DFT results

formula	space group	case	theory	remark	result	expt.
HfTiNi2Ge4	P4mm	V substituting for Hf, 1 in 4	DFT (PBEsol)	-	substitutional energy 1.4 eV	-
Sr2Au2Bi	-	(110) film, about 14 Å thick (on the ordered crystal's own axes), with La for the outermost Sr	DFT (PBEsol)	doubtful	WF 2.9 eV	-
LaRuSi$_2$	P2$_1$/m, monoclinic	(0 1 0) facet, film thickness 8.2 Å	rev-vdW-DF2	-	electronic density of states near the Fermi level (within about 0.2 eV) 0.552 states/eV per atom	-
Rb$_2$MgCl$_2$Br$_2$	I4/mmm, tetragonal	(0 0 1) facet, film thickness 8.4 Å	PBEsol+D3(BJ)	-	ionization energy 6.0 eV	-
InAl$_3$AsP$_3$	Pmm2, orthorhombic	-	DFT (r2SCAN)	-	ρ 3.391 g/cc; ⟨d$_{NN}$⟩ 2.395 Å; a-axis lattice constant 3.976 Å; lattice parameter b 7.956 Å; length of lattice vector c 5.628 Å; average distance from As to its 4 nearest neighbors 2.459 Å	-
PdSe$_2$ (palladium diselenide)	Pa$\bar{3}$, cubic	Mo substitutional on Pd, substituted fraction x = 1/8	PET-OMAD-S (machine-learned potential)	-	substitutional energy -0.2 eV	-
Y$_8$Zn$_2$In	C2/m, monoclinic	-	PET-MAD-S 1.6 (machine-learned potential)	-	K$_0$ 48 GPa	-
Sc3IrO	Cmcm	neutral Ir-on-Sc antisite (15-fold site), 30-atom cell	DFT (r2SCAN)	-	electronic density of states near the Fermi level (within about 0.4 eV) 0.665 states/eV per atom	-
Al2Te3	I41md	-	hybrid DFT (HSE06)	-	ρ 4.049 g/cc; ⟨d$_{NN}$⟩ 2.601 Å; a-axis lattice constant 7.735 Å; length of lattice vector c 11.98 Å; average distance from Te to its 2 nearest neighbors 2.629 Å	Al2Te3 (hexagonal): density 4.5 g/cm³ (298 K)
ilmenite-type ZnSnO3	R-3	Cr substituting for Sn, 1 in 8	r²SCAN+rVV10	-	computed energy of the lowest unoccupied state relative to the highest occupied state 0.691 eV	-
Li$_2$In$_4$Bi$_2$SeS$_3$	C2, monoclinic	-	PET-OMAD-S (machine-learned potential)	-	cell volume per atom 27 Å3/atom	-
Mg$_3$ZnO$_4$	P4/nmm, tetragonal	(1 0 0) facet, film thickness 7.5 Å	r²SCAN+rVV10	-	electron affinity χ 3.0 eV	-